Task: estimate the hybrid DFT (HSE06) result for SiGe (space group Imm2).
Answer: calculated band gap 1.13 eV
When Si0.5Ge0.5 (alloy, amorphous) is measured, the optical gap is 1.43 eV (film, hydrogenated a-Si,Ge:H, about 50 at.% Ge, magnetron sputtered, Tauc plot).

Q: What does r²SCAN+rVV10 give for h-BN (+1% (0001) biaxial strain)?
A: The calculated band gap is 4.02 eV.
Experiment gives unstrained BN (h-BN, P63/mmc) a band gap of 5.9 eV (approximate).

Task: estimate the PBE+D3(BJ) result for rhombohedral Al4C2Sn (space group R3m, #160) (P = 2 GPa).
Answer: calculated band gap 0.00 eV

Q: What does DFT (r2SCAN) give for orthorhombic ScInN2 (space group Pna21, #33)?
A: The calculated band gap is 2.53 eV.

Task: estimate the HSE06@PBE result for InGaAl2O6 (space group R3) (+0.8% biaxial strain in the (0001) plane).
Answer: calculated band gap 4.37 eV

Q: What does PBE+D3(BJ) give for trigonal LiGaSSe (space group P3m1, #156) (+2% (0001) biaxial strain)?
A: The calculated band gap is 0.00 eV.

Task: estimate the GW (G0W0@PBE) result for trigonal InAl2P3 (space group P3m1, #156) (-1.2% (0001) biaxial strain).
Answer: calculated band gap 1.76 eV

Q: What does DFT (PBE) give for beta-quartz SiO2 (-2.4% (10-10) biaxial strain)?
A: The calculated band gap is 5.56 eV.
When unstrained SiO2 (quartz, P3121) is measured, the band gap is 9.0 eV (approximate).